Calculated properties

With DFT-PBEsol, we obtain for RbBaP [No. 194] an elastic Debye temperature θ_D of 219.3 K.
With GFN1-xTB (tight binding), we obtain for In6PAs5 [No. 21] an elastic Debye temperature θ_D of 185.2 K.
With DFT-PBEsol, we obtain for Hf2MoAu [No. 123] an elastic Debye temperature θ_D of 246.4 K.
Calculations on TlInBr3 [No. 146] with DFT-PBEsol yield an elastic Debye temperature θ_D of 93.00 K.
Calculations on VPd2Au [Fmmm] with PET-OMat-S (machine-learned potential) yield an elastic Debye temperature θ_D of 313.6 K.
Calculations on zinc silicon nitride [No. 166] with DFT-PBEsol yield an elastic Debye temperature θ_D of 749.6 K.
With DFT-PBEsol, we obtain for MoRh2Al [No. 123] an elastic Debye temperature θ_D of 523.9 K.
With DFT-PBEsol, we obtain for NbRuC [No. 156] an elastic Debye temperature θ_D of 381.6 K.
With DFT-PBEsol, we obtain for Li2AgBiS4 [I-42m] an elastic Debye temperature θ_D of 192.8 K.
With DFT-PBEsol, we obtain for CaIn2Se4 [No. 97] an elastic Debye temperature θ_D of 193.3 K.
Calculations on Cu2CdSiSeTe3 [No. 8] with DFT-PBEsol yield an elastic Debye temperature θ_D of 226.2 K.
Calculations on ordered Cs0.5K0.5CdP [No. 164] with DFT-PBEsol yield an elastic Debye temperature θ_D of 234.6 K.
With DFT-HSE06, we obtain for WRu2In [No. 123] an elastic Debye temperature θ_D of 328.1 K.
With DFT-PBEsol, we obtain for CaTa2O6 [C2/m] an elastic Debye temperature θ_D of 392.8 K.
Calculations on WSiC2 [Pmc21] with DFT-PBEsol yield an elastic Debye temperature θ_D of 540.6 K.
Calculations on Li3Sr3P2Sb [No. 189] with DFT-PBEsol yield an elastic Debye temperature θ_D of 339.6 K.
With DFT-PBEsol, we obtain for KSr2SbO [No. 123] an elastic Debye temperature θ_D of 303.3 K.
With DFT-HSE06, we obtain for YZrZn2 [No. 123] an elastic Debye temperature θ_D of 325.8 K.
With DFT-HSE06, we obtain for Y2PtCu [No. 123] an elastic Debye temperature θ_D of 255.6 K.
Calculations on Hf3NbCN3 [Immm] with DFT-PBEsol yield an elastic Debye temperature θ_D of 559.4 K.
Calculations on Al4NPAs2 [No. 38] with PET-MAD-S 1.6 (machine-learned potential) yield an elastic Debye temperature θ_D of 478.8 K.
Calculations on Zr2NbCo2 [No. 71] with DFT-PBEsol yield an elastic Debye temperature θ_D of 313.0 K.
With DFT-HSE06, we obtain for SrIrCuZn [No. 160] an elastic Debye temperature θ_D of 226.5 K.
Calculations on ordered Ta0.25Nb0.75As0.25P0.75 [No. 25] with DFT-PBEsol yield an elastic Debye temperature θ_D of 492.6 K.